DFT results

Q: What does r²SCAN+rVV10 with HSE06 band edges give for rhombohedral MoS2 (0001)/cubic GaN (111)A?
A: The valence band lineup (film measured from the substrate) is 2.02 eV and the conduction band lineup (film measured from the substrate) is 0.423 eV.

Q: What does r²SCAN+rVV10 with HSE06 band edges give for orthorhombic BaCO3 (001)/cubic Cu2O (111)?
A: The valence band lineup (film measured from the substrate) is -2.54 eV and the conduction band lineup (film measured from the substrate) is 1.78 eV.

Q: What does r²SCAN+rVV10 with HSE06 band edges give for trigonal GaAsO4 (0001)/hexagonal MoTe2 (0001)?
A: The valence band lineup (film measured from the substrate) is -3.09 eV and the conduction band lineup (film measured from the substrate) is 1.01 eV.

Q: What does r²SCAN+rVV10 with HSE06 band edges give for P63mc GaN(11-20) on F-43m BN(110)?
A: The valence band lineup (film measured from the substrate) is 0.738 eV and the conduction band lineup (film measured from the substrate) is -1.85 eV.

Task: estimate the r²SCAN+rVV10 with HSE06 band edges result for C2/m SrBi2O4(100) on Fd-3m La2Zr2O7(110).
Answer: valence band lineup (film measured from the substrate) 0.625 eV and conduction band lineup (film measured from the substrate) -1.39 eV

Q: What does r²SCAN+rVV10 with HSE06 band edges give for orthorhombic CdP2 (100)/orthorhombic GdGaO3 (100) (remark: 4f levels left out)?
A: The valence band lineup (film measured from the substrate) is 3.12 eV and the conduction band lineup (film measured from the substrate) is -0.585 eV.

Task: estimate the r²SCAN+rVV10 with HSE06 band edges result for P63mc AlN(11-20) on Fm-3m HfO2(110), fit 3.
Answer: valence band lineup (film measured from the substrate) 1.39 eV and conduction band lineup (film measured from the substrate) 1.61 eV

Task: estimate the r²SCAN+rVV10 with HSE06 band edges result for orthorhombic Cu2MgSiSe4 (010)/tetragonal CuInS2 (101), coincidence cell 2.
Answer: valence band lineup (film measured from the substrate) -0.00470 eV and conduction band lineup (film measured from the substrate) 0.923 eV

Task: estimate the r²SCAN+rVV10 with HSE06 band edges result for trigonal ZrS2 (0001)/cubic Si (110), coincidence cell 4.
Answer: valence band lineup (film measured from the substrate) -0.240 eV and conduction band lineup (film measured from the substrate) 0.315 eV

Q: What does r²SCAN+rVV10 with HSE06 band edges give for rhombohedral GaGeTe (0001)/tetragonal Ba2ZrO4 (001)?
A: The valence band lineup (film measured from the substrate) is 0.624 eV and the conduction band lineup (film measured from the substrate) is -3.18 eV.

Q: What does r²SCAN+rVV10 with HSE06 band edges give for TiO2 (101) (I4_1/amd)/orthorhombic OsP2 (001)?
A: The valence band lineup (film measured from the substrate) is -3.06 eV and the conduction band lineup (film measured from the substrate) is -0.848 eV.

Q: What does r²SCAN+rVV10 with HSE06 band edges give for hexagonal In2Se3 (10-10)/rhombohedral RbDyS2 (0001) (remark: 4f levels left out)?
A: The valence band lineup (film measured from the substrate) is -0.0861 eV and the conduction band lineup (film measured from the substrate) is -1.36 eV.

Q: What does r²SCAN+rVV10 with HSE06 band edges give for tetragonal PbTiO3 (100)/cubic LaAlO3 (110)?
A: The valence band lineup (film measured from the substrate) is 1.03 eV and the conduction band lineup (film measured from the substrate) is -0.982 eV.

Q: What does r²SCAN+rVV10 with HSE06 band edges give for Cmce Bi2TeO6(010) on P31c Si3N4(10-10)?
A: The valence band lineup (film measured from the substrate) is -0.990 eV and the conduction band lineup (film measured from the substrate) is -4.17 eV.

Task: estimate the r²SCAN+rVV10 with HSE06 band edges result for Ibam Na3AgO2(011) on I-42d CuGaSe2(101), fit 2.
Answer: valence band lineup (film measured from the substrate) -0.911 eV and conduction band lineup (film measured from the substrate) 0.0195 eV

Task: estimate the r²SCAN+rVV10 with HSE06 band edges result for cubic DyNiSb (100)/orthorhombic BaTiO3 (100) (remark: 4f levels left out).
Answer: valence band lineup (film measured from the substrate) 3.40 eV and conduction band lineup (film measured from the substrate) 0.321 eV

Q: What does r²SCAN+rVV10 with HSE06 band edges give for cubic ZrO2 (110)/monoclinic SrBi2O4 (100)?
A: The valence band lineup (film measured from the substrate) is -0.193 eV and the conduction band lineup (film measured from the substrate) is 1.27 eV.

Task: estimate the r²SCAN+rVV10 with HSE06 band edges result for Fm-3m HgF2(111) on R-3m YOF(0001).
Answer: valence band lineup (film measured from the substrate) -1.51 eV and conduction band lineup (film measured from the substrate) -5.69 eV

Task: estimate the r²SCAN+rVV10 with HSE06 band edges result for tetragonal LaOF (100)/monoclinic Ga2O3 (100).
Answer: valence band lineup (film measured from the substrate) 0.547 eV and conduction band lineup (film measured from the substrate) 2.77 eV

Task: estimate the r²SCAN+rVV10 with HSE06 band edges result for P-421m BaTe3(001) on F-43m AlAs(100).
Answer: valence band lineup (film measured from the substrate) -0.00365 eV and conduction band lineup (film measured from the substrate) -0.601 eV

Task: estimate the r²SCAN+rVV10 with HSE06 band edges result for orthorhombic AlGaN2 (100) [wurtzite (11-20)]/tetragonal Sr3SiO5 (110).
Answer: valence band lineup (film measured from the substrate) 1.12 eV and conduction band lineup (film measured from the substrate) -0.107 eV

Task: estimate the r²SCAN+rVV10 with HSE06 band edges result for tetragonal MnF2 (101)/tetragonal NiF2 (100).
Answer: valence band lineup (film measured from the substrate) 1.20 eV and conduction band lineup (film measured from the substrate) 0.0314 eV

Task: estimate the r²SCAN+rVV10 with HSE06 band edges result for Fm-3m KI(100) on P42/ncm AuI(001).
Answer: valence band lineup (film measured from the substrate) -0.694 eV and conduction band lineup (film measured from the substrate) 1.92 eV

Q: What does r²SCAN+rVV10 with HSE06 band edges give for trigonal AgScSe2 (10-10)/hexagonal WSe2 (0001)?
A: The valence band lineup (film measured from the substrate) is -0.647 eV and the conduction band lineup (film measured from the substrate) is -0.712 eV.

Task: estimate the r²SCAN+rVV10 with HSE06 band edges result for hexagonal WS2 (0001)/tetragonal Cu2ZnGeSe4 (101).
Answer: valence band lineup (film measured from the substrate) 0.302 eV and conduction band lineup (film measured from the substrate) 1.01 eV

Task: estimate the r²SCAN+rVV10 with HSE06 band edges result for trigonal InSiTe3 (0001)/monoclinic Ba2TiO4 (010).
Answer: valence band lineup (film measured from the substrate) 0.420 eV and conduction band lineup (film measured from the substrate) -4.47 eV

Task: estimate the r²SCAN+rVV10 with HSE06 band edges result for InSe (0001) (P6_3/mmc)/tetragonal ScVO4 (100).
Answer: valence band lineup (film measured from the substrate) 3.32 eV and conduction band lineup (film measured from the substrate) 0.304 eV

Q: What does r²SCAN+rVV10 with HSE06 band edges give for cubic Na2S (110)/hexagonal CaP (10-10)?
A: The valence band lineup (film measured from the substrate) is -2.56 eV and the conduction band lineup (film measured from the substrate) is -0.000589 eV.

Q: What does r²SCAN+rVV10 with HSE06 band edges give for orthorhombic Ag2BaSnS4 (001)/cubic ThNiSn (110)?
A: The valence band lineup (film measured from the substrate) is -0.321 eV and the conduction band lineup (film measured from the substrate) is 0.767 eV.

Q: What does r²SCAN+rVV10 with HSE06 band edges give for F-43m CdSe(111)A on R-3m Bi2Se3(0001)?
A: The valence band lineup (film measured from the substrate) is -0.309 eV and the conduction band lineup (film measured from the substrate) is 0.860 eV.

Q: What does r²SCAN+rVV10 with HSE06 band edges give for cubic ZnAl2S4 (111)/orthorhombic Cu2ZnSiS4 (010)?
A: The valence band lineup (film measured from the substrate) is -0.554 eV and the conduction band lineup (film measured from the substrate) is 0.159 eV.

Task: estimate the r²SCAN+rVV10 with HSE06 band edges result for cubic Mg2Sn (111)/cubic KMgF3 (100).
Answer: valence band lineup (film measured from the substrate) 7.67 eV and conduction band lineup (film measured from the substrate) -2.09 eV